Task: estimate the SCAN+rVV10 result for NbMo2Ir in Ama2.
Answer: density of states within about 0.4 eV of the Fermi energy 0.938 states/eV per atom